Computed values

DFT-r2SCAN gives monoclinic KLaP₄O₁₂ (P2₁, No. 4) a Frohlich coupling strength for holes of 9.19 and a ⟨ħω_LO⟩ of 56 meV.